Computed values

crystal; case; functional; length of the new Al-N bond in the product [Å]; length of the new C-In bond in the product [Å]
bare InN(10-10) surface; "reaction Al(CH3)3(g) → Al(CH3)2* + CH3* (dissociative adsorption; Al(CH3)2 goes to the N atom and CH3 to the In atom) at two top atoms that face each other across a trough (bare In and bare N), 1.61 nm² surface cell"; r2SCAN+rVV10; 1.86; 2.22